Computed values

magnesium tin nitride (R3m, No. 160)
functional: PBE
density: 4.925 g/cm³
mean distance to the nearest neighbour: 2.062 Å
lattice constant a: 3.433 Å
lattice constant c: 16.95 Å
mean distance from the Sn site to its first shell of neighbours: 2.005 Å